reaction RuH2(PF3)4(g) + 2 O2(g) → Ru(s) + 4 POF3(g) + H2(g)
functional: rev-vdW-DF2
remark: this method missed its lab check, putting depositions too far uphill
reaction energy (electronic): -8.95 eV
Gibbs free energy of reaction at 200 °C and 1 bar partial pressure of each gas: -10.06 eV
Gibbs free energy of reaction at 300 °C and 1 bar partial pressure of each gas: -10.28 eV
Gibbs free energy of reaction at 400 °C and 1 bar partial pressure of each gas: -10.49 eV

reaction MoO2Br2(g) + 5 SiH2I2(g) → MoSi2(s) + SiBr2(g) + 2 SiO(g) + 5 H2(g) + 5 I2(g)
functional: RPBE//rev-vdW-DF2
remark: this method missed its lab check, putting depositions too far uphill
reaction energy (electronic): 8.55 eV
Gibbs free energy of reaction at 200 °C and 1 bar partial pressure of each gas: 4.41 eV
Gibbs free energy of reaction at 300 °C and 1 bar partial pressure of each gas: 3.63 eV
Gibbs free energy of reaction at 400 °C and 1 bar partial pressure of each gas: 2.84 eV

reaction CoH(PF3)4(g) + 2 SiHCl3(g) → CoSi(s) + SiCl4(g) + 4 PF3(g) + 1/2 H2(g) + 2 HCl(g)
functional: rev-vdW-DF2
remark: this method missed its lab check, putting depositions too far uphill
reaction energy (electronic): 2.38 eV
Gibbs free energy of reaction at 200 °C and 1 bar partial pressure of each gas: -1.06 eV
Gibbs free energy of reaction at 300 °C and 1 bar partial pressure of each gas: -1.71 eV
Gibbs free energy of reaction at 400 °C and 1 bar partial pressure of each gas: -2.34 eV

the reaction Rh(CH2CHCHCH2)Cp(g) + 5/11 (CH3)3CNH2(g) → Rh(s) + 57/22 CH2CHCHCH2(g) + 5/11 HCN(g)
functional: optB88-vdW//rev-vdW-DF2
remark: this method missed its lab check, putting depositions too far uphill
reaction energy (electronic): 1.51 eV
Gibbs free energy of reaction at 200 °C and 1 bar partial pressure of each gas: -0.11 eV
Gibbs free energy of reaction at 300 °C and 1 bar partial pressure of each gas: -0.42 eV
Gibbs free energy of reaction at 400 °C and 1 bar partial pressure of each gas: -0.72 eV

reaction Mo((CH3)3CN)2(N(CH3)2)2(g) + 9 H2(g) → Mo(s) + 2 N2(g) + 12 CH4(g)
functional: r2SCAN+rVV10//rev-vdW-DF2
remark: this method missed its lab check, putting depositions too far uphill
reaction energy (electronic): -8.02 eV
Gibbs free energy of reaction at 200 °C and 1 bar partial pressure of each gas: -10.53 eV
Gibbs free energy of reaction at 300 °C and 1 bar partial pressure of each gas: -11.21 eV
Gibbs free energy of reaction at 400 °C and 1 bar partial pressure of each gas: -11.84 eV

reaction Co(Me-amd)2(g) + 2/3 Si3H8(g) → CoSi2(s) + HMe-amd(g) + CH3NCNCH3(g) + 1/2 C2H4(g) + 8/3 H2(g), HMe-amd: N,N'-dimethylacetamidine, Me-amd: N,N'-dimethylacetamidinate
functional: RPBE//rev-vdW-DF2
remark: this method missed its lab check, putting depositions too far uphill
reaction energy (electronic): -1.39 eV
Gibbs free energy of reaction at 200 °C and 1 bar partial pressure of each gas: -3.44 eV
Gibbs free energy of reaction at 300 °C and 1 bar partial pressure of each gas: -3.83 eV
Gibbs free energy of reaction at 400 °C and 1 bar partial pressure of each gas: -4.22 eV

reaction 2 Rh(acac)(CO)2(g) + 5 Al(CH3)3(g) → Rh2Al5(s) + 2 CH3CCC(CH3)O(g) + 13/2 C2H2(g) + 6 CO(g) + 17 H2(g), acac: acetylacetonate
functional: RPBE//rev-vdW-DF2
remark: this method missed its lab check, putting depositions too far uphill
reaction energy (electronic): 25.14 eV
Gibbs free energy of reaction at 200 °C and 1 bar partial pressure of each gas: 7.07 eV
Gibbs free energy of reaction at 300 °C and 1 bar partial pressure of each gas: 4.06 eV
Gibbs free energy of reaction at 400 °C and 1 bar partial pressure of each gas: 1.02 eV

reaction Ir(acac)3(g) + 9/2 N2H4(g) → Ir(s) + 9 HCN(g) + 6 CO(g) + 15 H2(g), acac: acetylacetonate
functional: optB88-vdW//rev-vdW-DF2
remark: this method missed its lab check, putting depositions too far uphill
reaction energy (electronic): 18.51 eV
Gibbs free energy of reaction at 200 °C and 1 bar partial pressure of each gas: -2.45 eV
Gibbs free energy of reaction at 300 °C and 1 bar partial pressure of each gas: -5.92 eV
Gibbs free energy of reaction at 400 °C and 1 bar partial pressure of each gas: -9.42 eV

the reaction Ti(N(CH3)2)2Cl2(g) + 5/4 Al(CH3)3(g) → TiAl(s) + 1/4 Al(CH3)Cl2(g) + 2 CH3NCH2(g) + 3/2 CH3Cl(g) + 2 CH4(g)
functional: r2SCAN+rVV10//rev-vdW-DF2
remark: this method missed its lab check, putting depositions too far uphill
reaction energy (electronic): 4.06 eV
Gibbs free energy of reaction at 200 °C and 1 bar partial pressure of each gas: 1.99 eV
Gibbs free energy of reaction at 300 °C and 1 bar partial pressure of each gas: 1.60 eV
Gibbs free energy of reaction at 400 °C and 1 bar partial pressure of each gas: 1.21 eV

reaction 2 Al3Ta(s) + Ta(CH3O)5(g) → 5/3 Al2O3(s) + 2/3 Al4C3(s) + 3 TaC(s) + 15/2 H2(g)
functional: rev-vdW-DF2
remark: this method missed its lab check, putting depositions too far uphill
reaction energy (electronic): -13.99 eV
Gibbs free energy of reaction at 200 °C and 1 bar partial pressure of each gas: -18.22 eV
Gibbs free energy of reaction at 300 °C and 1 bar partial pressure of each gas: -18.75 eV
Gibbs free energy of reaction at 400 °C and 1 bar partial pressure of each gas: -19.29 eV

reaction Ru(acac)3(g) + Al(CH3)3(g) + 1/2 H2(g) → RuAl(s) + Hacac(g) + 1/2 CH3CHCHC(CH3)O(g) + 3/2 CH3CCC(CH3)O(g) + 3/2 HCHO(g) + 3/2 CH4(g) + 1/2 H2O(g), Hacac: acetylacetone (enol), acac: acetylacetonate
functional: optB88-vdW//rev-vdW-DF2
remark: this method missed its lab check, putting depositions too far uphill
reaction energy (electronic): 2.74 eV
Gibbs free energy of reaction at 200 °C and 1 bar partial pressure of each gas: -0.58 eV
Gibbs free energy of reaction at 300 °C and 1 bar partial pressure of each gas: -1.23 eV
Gibbs free energy of reaction at 400 °C and 1 bar partial pressure of each gas: -1.87 eV

reaction Cu(hfac)2(g) + 2 [Al(N(CH3)2)3]2(g) + 4 H2(g) → CuAl2(s) + 2 Al(N(CH3)2)2(hfac)(g) + 8 HN(CH3)2(g), hfac: hexafluoroacetylacetonate
functional: RPBE//rev-vdW-DF2
remark: this method missed its lab check, putting depositions too far uphill
reaction energy (electronic): -2.57 eV
Gibbs free energy of reaction at 200 °C and 1 bar partial pressure of each gas: -5.40 eV
Gibbs free energy of reaction at 300 °C and 1 bar partial pressure of each gas: -6.10 eV
Gibbs free energy of reaction at 400 °C and 1 bar partial pressure of each gas: -6.77 eV

reaction Ni(iPr-dad)2(g) + 1/2 Si2Cl6(g) + 3/2 H2(g) → NiSi(s) + 4 CH3C(CH2)NH2(g) + 2 C2H2(g) + 3 HCl(g), iPr-dad: 1,4-diisopropyl-1,4-diazabutadiene
functional: optB88-vdW//rev-vdW-DF2
remark: this method missed its lab check, putting depositions too far uphill
reaction energy (electronic): 7.75 eV
Gibbs free energy of reaction at 200 °C and 1 bar partial pressure of each gas: 2.26 eV
Gibbs free energy of reaction at 300 °C and 1 bar partial pressure of each gas: 1.19 eV
Gibbs free energy of reaction at 400 °C and 1 bar partial pressure of each gas: 0.13 eV

reaction 2 CoAl(s) + Co(CH2CHCH2)(CO)3(g) → Al2O3(s) + 3 Co(s) + 19/4 C(s) + 5/4 CH4(g)
functional: r2SCAN+rVV10//rev-vdW-DF2
remark: this method missed its lab check, putting depositions too far uphill
reaction energy (electronic): -12.17 eV
Gibbs free energy of reaction at 200 °C and 1 bar partial pressure of each gas: -11.46 eV
Gibbs free energy of reaction at 300 °C and 1 bar partial pressure of each gas: -11.31 eV
Gibbs free energy of reaction at 400 °C and 1 bar partial pressure of each gas: -11.15 eV

reaction 2 Ni(tmeda)Cl2(g) + 7 Al(CH3)3(g) → Ni2Al3(s) + 4 Al(CH3)2Cl(g) + 2 tmeda(g) + 13 CH3(g), tmeda: tetramethylethylenediamine
functional: optB88-vdW//rev-vdW-DF2
remark: this method missed its lab check, putting depositions too far uphill
reaction energy (electronic): 16.74 eV
Gibbs free energy of reaction at 200 °C and 1 bar partial pressure of each gas: 8.68 eV
Gibbs free energy of reaction at 300 °C and 1 bar partial pressure of each gas: 7.27 eV
Gibbs free energy of reaction at 400 °C and 1 bar partial pressure of each gas: 5.87 eV

reaction WBr5(g) → W(s) + 5/2 Br2(g)
functional: optB88-vdW//rev-vdW-DF2
remark: this method missed its lab check, putting depositions too far uphill
reaction energy (electronic): 3.35 eV
Gibbs free energy of reaction at 200 °C and 1 bar partial pressure of each gas: 2.45 eV
Gibbs free energy of reaction at 300 °C and 1 bar partial pressure of each gas: 2.27 eV
Gibbs free energy of reaction at 400 °C and 1 bar partial pressure of each gas: 2.10 eV

reaction 2 Ir(EtCp)(cod)(g) + 9 Al(CH3)3(g) → Ir2Al9(s) + 57/2 C2H4(g) + 9/2 H2(g), cod: 1,5-cyclooctadiene
functional: rev-vdW-DF2
remark: this method missed its lab check, putting depositions too far uphill
reaction energy (electronic): 12.51 eV
Gibbs free energy of reaction at 200 °C and 1 bar partial pressure of each gas: -2.59 eV
Gibbs free energy of reaction at 300 °C and 1 bar partial pressure of each gas: -5.43 eV
Gibbs free energy of reaction at 400 °C and 1 bar partial pressure of each gas: -8.22 eV

the reaction 3/4 Mo3Si(s) + MoI4(g) → 1/4 Mo5Si3(s) + 2 MoI2(s)
functional: r2SCAN+rVV10//rev-vdW-DF2
remark: this method missed its lab check, putting depositions too far uphill
reaction energy (electronic): -2.49 eV
Gibbs free energy of reaction at 200 °C and 1 bar partial pressure of each gas: -1.30 eV
Gibbs free energy of reaction at 300 °C and 1 bar partial pressure of each gas: -1.07 eV
Gibbs free energy of reaction at 400 °C and 1 bar partial pressure of each gas: -0.84 eV

reaction Ni(Me-amd)2(g) + 2 Al(CH3)3(g) → Ni(s) + 2 Al(Me-amd)(CH3)2(g) + 1/3 C2H2(g) + 4/3 CH4(g), Me-amd: N,N'-dimethylacetamidinate
functional: r2SCAN+rVV10//rev-vdW-DF2
remark: this method missed its lab check, putting depositions too far uphill
reaction energy (electronic): -3.91 eV
Gibbs free energy of reaction at 200 °C and 1 bar partial pressure of each gas: -4.08 eV
Gibbs free energy of reaction at 300 °C and 1 bar partial pressure of each gas: -4.13 eV
Gibbs free energy of reaction at 400 °C and 1 bar partial pressure of each gas: -4.17 eV

the reaction Ta(CH3O)5(g) + 5 AlI3(g) → Ta(s) + 5 Al(CH3O)I2(g) + 5/2 I2(g)
functional: RPBE//rev-vdW-DF2
remark: this method missed its lab check, putting depositions too far uphill
reaction energy (electronic): 4.59 eV
Gibbs free energy of reaction at 200 °C and 1 bar partial pressure of each gas: 3.34 eV
Gibbs free energy of reaction at 300 °C and 1 bar partial pressure of each gas: 3.08 eV
Gibbs free energy of reaction at 400 °C and 1 bar partial pressure of each gas: 2.83 eV

reaction of gaseous TaI5 with 13/2 SiH3Cl(g) to give solid TaSi2, 5/4 SiI4(g), 13/4 SiH2Cl2(g) and 13/2 H2(g)
functional: optB88-vdW//rev-vdW-DF2
remark: this method missed its lab check, putting depositions too far uphill
reaction energy (electronic): -1.34 eV
Gibbs free energy of reaction at 200 °C and 1 bar partial pressure of each gas: -3.05 eV
Gibbs free energy of reaction at 300 °C and 1 bar partial pressure of each gas: -3.36 eV
Gibbs free energy of reaction at 400 °C and 1 bar partial pressure of each gas: -3.69 eV

the reaction IrH(PF3)4(g) + SiH3N(CH3)2(g) → IrSi(s) + HN(CH3)2(g) + 4 PF3(g) + 3/2 H2(g)
functional: rev-vdW-DF2
remark: this method missed its lab check, putting depositions too far uphill
reaction energy (electronic): 0.75 eV
Gibbs free energy of reaction at 200 °C and 1 bar partial pressure of each gas: -2.63 eV
Gibbs free energy of reaction at 300 °C and 1 bar partial pressure of each gas: -3.28 eV
Gibbs free energy of reaction at 400 °C and 1 bar partial pressure of each gas: -3.91 eV

reaction NiCp(NO)(g) + 2 SiH3N(CH3)2(g) → NiSi2(s) + CpH(g) + 2 CH3NCH2(g) + H2(g) + NH3(g) + H2O(g)
functional: optB88-vdW//rev-vdW-DF2
remark: this method missed its lab check, putting depositions too far uphill
reaction energy (electronic): -1.33 eV
Gibbs free energy of reaction at 200 °C and 1 bar partial pressure of each gas: -3.18 eV
Gibbs free energy of reaction at 300 °C and 1 bar partial pressure of each gas: -3.58 eV
Gibbs free energy of reaction at 400 °C and 1 bar partial pressure of each gas: -3.97 eV

reaction 2 Co(CH2CHCH2)(CO)3(g) + 9 AlH3(N(CH3)3)(g) → Co2Al9(s) + 9 N(CH3)3(g) + 2 CH3CHCH2(g) + 6 CO(g) + 25/2 H2(g)
functional: r2SCAN+rVV10//rev-vdW-DF2
remark: this method missed its lab check, putting depositions too far uphill
reaction energy (electronic): 1.08 eV
Gibbs free energy of reaction at 200 °C and 1 bar partial pressure of each gas: -10.72 eV
Gibbs free energy of reaction at 300 °C and 1 bar partial pressure of each gas: -13.01 eV
Gibbs free energy of reaction at 400 °C and 1 bar partial pressure of each gas: -15.31 eV